Computed values

LAK on r2SCAN geometries gives an O atom (bonded to 1 Ga and 2 Zn; 2.89 Å from the defect) at an O vacancy (charge 0; the missing O was bonded to 2 In and 1 Ga; nearest metals Ga at 1.6 Å, In at 1.7 Å, In at 2.2 Å, Zn at 2.7 Å and Ga at 2.7 Å) in a-InGaZnO (In:Ga:Zn = 1:3:2) (remark: such values missed their lab check; a learned potential made the glass) a ¹⁷O QCC (C_Q) of 4.65 MHz.